Computed values

Be2C (diberyllium carbide) in Fm-3m; r2SCAN+rVV10; density 2.46 g/cm³; energy above competing phases -282 meV/atom; cohesive energy 5.45 eV/atom [measured: density = 2.43 g/cm³ (antifluorite), cohesive energy = 5.12 eV per atom (cubic, atomization energy from thermochemical data at 298 K)]
WRuO6 in R-3; r2SCAN+rVV10; volume 12.1 Å³ per atom